{"compound": "Zn3SSeTe", "space_group": "P3m1", "system": "neutral missing Zn atom (v(Zn)) (next to 4 Te), relative to the pure elements, supercell of 36 atoms", "method": "PET-OMat-S (machine-learned potential)", "defect formation energy [eV]": 1.39}
{"compound": "ZrSSe", "space_group": "Imma", "system": "neutral Se vacancy, 24-atom cell, from the pure elements", "method": "r2SCAN", "defect formation energy [eV]": 3.09}